Calculations on a surface Ir atom (bonded to 9 Ir, and to Cl and Zr of the adsorbate; 0.1 Å above the adsorbate-free surface's top heavy atom) beside intact adsorbed ZrCl4 on bare Ir(111) (coverage 0.98 per nm²) with RPBE ΔSCF on r2SCAN+rVV10 geometries (remark: its lab check passed, but had no case like this) yield an E_B(Ir 4f7/2) (E_F = 0, calibrated to one experimental line) of 60.52 eV and an E_B(Ir 4f7/2) − E_B(substrate Ir 4f7/2) of -0.29 eV.

With RPBE, we obtain for Ge on W's site in WSi2 (I4/mmm) (remark: not checked against measurements) a ΔE_f relative to the most stable Ge site (W-rich limit set by E_f = 0 for a native defect) of 7.82 eV, a ΔE_f relative to the most stable Ge site (Si-rich limit set by E_f = 0 for a native defect) of 0.53 eV and a defect formation energy relative to the lowest-energy Ge site, with chemical potentials halfway between their extremes of 4.17 eV.

With PBE0-D3(BJ)//ωB97X-D3(BJ), we obtain for the gas-phase dissociation GeH3(SMe) → GeH2(SMe) + H (remark: not checked against measurements) a BDE(0 K) of 3.27 eV.

Calculations on wurtzite AlN with Nd on 8.33% of the cation sites (stress-free, one quasi-random Al44Nd4N48 cell) with HSE06 on r2SCAN+rVV10 geometries (remark: this method missed its lab check; 4f levels left out) yield a calculated electronic band gap (counting any defect levels) of 4.6 eV.

Calculations on bis(ethylcyclopentadienyl)ruthenium adsorbed on a full inhibitor layer of bis(dimethylamino)dimethylsilane (bound by SiMe2(NMe2)2 + H* → SiC4H12N* + C2H7N; 1.7 per nm²) on non-crystalline HfO₂ with 6.7 surface OH groups per square nanometer (slab cell with a surface area of 1.19 nm²) with transition-state theory on rev-vdW-DF2//r2SCAN+rVV10 (remark: not checked against measurements; one patch of a glass that a learned potential made; with estimated vibrations) yield an Arrhenius parameter E_a of molecular desorption at 250 °C of 0.56 eV, a log10 of the first-order rate constant for molecular desorption in s⁻¹ at 150 °C of 11.5 and a log10 of the first-order rate constant for molecular desorption in s⁻¹ at 250 °C of 12.8.

With transition-state theory on HSE06-D3(BJ)//r2SCAN+rVV10, we obtain for (1-ethyl-1,4-cyclohexadiene)(ethylbenzene)ruthenium adsorbed on a full inhibitor layer of acetic acid (bound by AcOH + OH* → C2H3O2* + H2O; 3.4 per nm²) on non-crystalline SiO₂ with 4.1 surface OH groups per square nanometer (slab cell with a surface area of 1.45 nm²) (remark: not checked against measurements; one patch of a glass that a learned potential made; the slab has a lower form; with estimated vibrations) an Arrhenius parameter E_a of molecular desorption at 250 °C of 0.74 eV, a log10 of the first-order rate constant for molecular desorption in s⁻¹ at 150 °C of 10.3, a log10 of the first-order rate constant for molecular desorption in s⁻¹ at 250 °C of 12.0 and a log10 of the first-order rate constant for molecular desorption in s⁻¹ at 350 °C of 13.1.

With DFT (LDA), we obtain for polar o-HfO₂ with 6.25% of the cations replaced by Ca and 3.12% of the O sites left vacant as compensation ((001) film, equibiaxial strain -2%, one SQS realization, cell contents Hf₃₀Ca₂O₆₂) (remark: not checked against measurements) an orientationally averaged static dielectric constant, clamped cell of 20.0, a clamped out-of-plane dielectric constant of the film (static) of 21.7, a one third of the trace of the optical dielectric tensor of 5.04, a static dielectric constant along the long a axis at fixed strain of 17.8, a κ along b (static, fixed strain) of 20.4 and an ε_c at fixed strain (static, polar axis) of 21.7.

With ωB97M-V/SMD//B3LYP-D4, we obtain for the aqueous cleavage of the Si-O bond of SiF2-O in the ring SiF2O(SiH2O)2 (a cluster model of strained SiO2) by acid hydrolysis with H3O⁺ (3 further explicit waters, etchant at 1 mol/L, associative path) (remark: this method missed its lab check; probably too high, as the hydronium must stay beside the bond) an electronic energy of the pre-reaction complex with respect to the separated reactants of -27.4 kJ mol⁻¹, an E_el(TS1, Si-O formation) − E_el(separated reactants) of -2.8 kJ mol⁻¹, a ΔE_el (separated reactants → INT1 adduct) of -5.0 kJ mol⁻¹, an electronic energy change from the isolated reactants to transition state 2 (2 transfers of hydrogen) of 29.5 kJ mol⁻¹, an E_elec rel. to isolated reactants (2nd intermediate, adduct) of -0.2 kJ mol⁻¹ and a third-transition-state electronic energy ΔE measured from the isolated reactants (Si–O bond scission accompanied by H transfer) of 0.2 kJ mol⁻¹.

With ωB97M-V/SMD//B3LYP-D4, we obtain for the first transition state in the aqueous cleavage of the Si-O bond of Si(OSiH3)(OH)2-OSiH3 (a cluster model of SiO2) by HF (3 further explicit waters, etchant at 1 mol/L, associative path; at this point: Si-F forms and 2 H transfers) a Wiberg bond index (WBI) for the Si-O bond to the departing group of 0.69, a q_IAO(central Si) of 1.90 e, a leaving-oxygen IAO charge of -1.02 e and a WBI(Si–F, forming) of 0.25.

Calculations on Lu,Ta-codoped polar orthorhombic HfO₂ (Pca2₁) with 12.5% Lu and 12.5% Ta on the cation sites (zero stress, one Hf₂₄Lu₄Ta₄O₆₄ SQS supercell, best unconstrained minimum-energy path found for switching 32 f.u.) with DFT-PBEsol (remark: not checked against measurements) yield a barrier height for polarization switching of 50.9 meV per formula unit.

With ωB97M-V//ωB97X-D3(BJ), we obtain for gaseous GaF(OH) (name: fluoro(hydroxo)gallium) a Ga(4s) character of the hole left by vertical ionisation of 48 %, an O(2p) character of the hole left by vertical ionisation of 19 %, a Ga(4p) character of the hole left by vertical ionisation of 15 %, a F(2p) character of the hole left by vertical ionisation of 11 %, a share of the vertical-ionization hole orbital not accounted for by the isolated atoms' occupied shells of 8 % and an rms radius of the hole orbital for vertical ionization of 1.6 Å.

With DFT-PBEsol, we obtain for charge-compensated Mg-doped tetragonal Hf₀.₅Zr₀.₅O₂ (P42/nmc) with Mg on 3.12% of cation sites and vacancies on 1.56% of O sites (coherent with the (001) plane of the polar phase at -1% biaxial strain, in its own most stable orientation, one SQS supercell (Zr₁₆Hf₁₅MgO₆₃)) (remark: the same calculation in r2SCAN+rVV10 missed its lab check) an orientationally averaged static dielectric constant, clamped cell of 54.1, a clamped static out-of-plane κ for a fourfold axis lying in the film plane of 73.8, an ε_min^S (static, smallest principal value) of 19.7, an ε_2^S (static, ε_1^S ≤ ε_2^S ≤ ε_3^S, principal values) of 68.6 and a maximum principal value of the clamped static dielectric tensor (constant strain) of 73.8.

Calculations on an O atom (bonded to 1 In, 1 Ga and 2 Zn; 3.78 Å from the defect) at interstitial H (charge +1; as a hydroxyl; nearest metals Zn at 2.3 Å, Ga at 2.4 Å, In at 2.5 Å, In at 2.8 Å and Zn at 3.0 Å) in melt-quenched amorphous InGaZnO₄ (quench rate 3 K/ps) with DFT-r2SCAN (remark: such values missed their lab check; a learned potential made the glass; includes a lasting rearrangement of the glass) yield a ¹⁷O NMR quadrupolar coupling parameter C_Q of -2.56 MHz and an electric field gradient asymmetry parameter of 0.37.

Calculations on the aqueous cleavage of the In-O bond of In(OH)2(H2O)-OSn(OH)3 (a cluster model of an oxide of In, Ga, Zn or Sn, such as IGZO or ITO) by HCl (1 M pre-complexed etchant, +3 explicit H2O, new metal-ligand bond forms first) with PBE0-D3(BJ)/SMD//B3LYP-D4 (remark: this method missed its lab check; the metal has fewer neighbors than in many solids, so may react far more easily than its film; the metal may hold too few waters; ωB97M-V's barriers on metals are below measured ones; forms with a further bridge, which can be much lower, were left out) yield a ΔG‡(25 °C, largest rise from reactants or any earlier minimum) of 39.3 kJ mol⁻¹ and a log10(k_Eyring/s⁻¹) per bond at 25 °C with 1 mol/L pre-associated etchant of 5.9.

With DFT-HSE06, we obtain for a Si atom (bonded to 2 O at 1.62 to 1.76 Å with an angle of 102°; 3.4 Å from the defect's centre; 2.4 Å into the amorphous SiO2 from the interface) at interstitial Hf (charge 0; 1.1 Å into the amorphous SiO2 from the interface) in a stack of monoclinic HfO₂(001) slab supported on non-crystalline SiO₂ (remark: one small model of the interface; includes a wider rearrangement of the stack; atoms move off their sites) a ground-state intrinsic atomic orbital (IAO) charge on the silicon atom of 0.92 e.

Calculations on the reaction RuCp2 → Ru(C5H5)* + C5H5* (dissociative adsorption) on clean (100) surface of TiN (lateral cell area of 1.16 nm²) with r2SCAN+rVV10 (remark: this method missed its lab check on barriers; a barrierless path may exist; a higher saddle may lie on the way; the saddle covers only a later part of the step) yield a ΔE_TS with reactants at infinite separation as reference of 0.09 eV and a reverse activation energy of 0.34 eV.